DFT results

r2SCAN+D3(BJ) predicts that TlGaSeTe [#187] (-4.5% biaxial strain in the (0001) plane) has a strain normal to the (0001) plane of 6.831 %. r2SCAN meta-GGA predicts that Sn₅SiGe₆ [#156] (-3% biaxial strain in the (0001) plane) has a strain normal to the (0001) plane of 1.391 %. r2SCAN+D3(BJ) predicts that 6R-TaS₂ [#160] (-4.5% biaxial strain in the (0001) plane) has a strain normal to the (0001) plane of 1.540 %. r2SCAN meta-GGA gives Y₃Pd₂In₃ [#189] (-1.6% biaxial strain in the (0001) plane) a strain normal to the (0001) plane of 2.054 %. r2SCAN meta-GGA predicts that SiSn [P3m1] (-2.25% biaxial strain in the (0001) plane) has a strain normal to the (0001) plane of 0.929 %. rev-vdW-DF2 predicts that VSn₃Se₈ [#164] (-0.75% biaxial strain in the (0001) plane) has a strain normal to the (0001) plane of 0.814 %. r2SCAN meta-GGA gives VGe₂ [#180] (-2% biaxial strain in the (0001) plane) a strain normal to the (0001) plane of 0.763 %. r2SCAN meta-GGA gives HgZn₃S₃Te [#160] (+0.8% biaxial strain in the (0001) plane) a strain normal to the (0001) plane of -0.508 %. HSE06 hybrid DFT gives 2H-BaNiO₃ (+2% biaxial strain in the (0001) plane) a strain normal to the (0001) plane of -0.450 %. r2SCAN+rVV10 gives GeSiC [#164] (-1.2% biaxial strain in the (0001) plane) a strain normal to the (0001) plane of 0.147 %. HSE06 hybrid DFT gives In₂AlP₂As [#156] (+1.6% biaxial strain in the (0001) plane) a strain normal to the (0001) plane of -0.813 %. r2SCAN meta-GGA gives Au₂AgIn₂Sn [#160] (-2.4% biaxial strain in the (0001) plane) a strain normal to the (0001) plane of 3.163 %. HSE06 hybrid DFT predicts that TlGaF₆ [#148] (+1.5% biaxial strain in the (0001) plane) has a strain normal to the (0001) plane of -0.877 %. DFT (PBEsol) gives LaCo [P63/mmc] (-0.5% biaxial strain in the (0001) plane) a strain normal to the (0001) plane of 0.372 %. HSE06 hybrid DFT gives Be2BO3H [R-3c] (-1.5% biaxial strain in the (0001) plane) a strain normal to the (0001) plane of 1.237 %. HSE06+D3 predicts that Zr₂SnS₆ [#164] (-1.2% biaxial strain in the (0001) plane) has a strain normal to the (0001) plane of 0.558 %.